Computed values

Within OFR2, CaSn2Se3 in C2/m (remark: doubtful) is found to have a mean electron mass of 0.18 m_e. ordered AlP0.2Sb0.8 in R3m was studied in N12, where its mean electron mass equals 0.16 m_e. SrCa2In2As4 in C2/m was studied in DFT (PBEsol) (remark: doubtful: the gap is so narrow that the bands may be inverted), where its mean electron mass equals 0.29 m_e. Within HSE06 hybrid DFT, LiBS2 in I-42d is found to have a mean electron mass of 0.40 m_e. Yb3LuO4Cl4 in Pm was studied in r2SCAN+D3(BJ), where its mean electron mass equals 1.28 m_e. Within rev-vdW-DF2, ordered GaSe0.5S0.5 in R3m is found to have a mean electron mass of 0.15 m_e. KRhSe2 in P-3m1 was studied in HSE06 hybrid DFT, where its mean electron mass equals 0.35 m_e. Within HSE06 hybrid DFT, Li4Si2TeSe4S in Cm is found to have a mean electron mass of 0.58 m_e.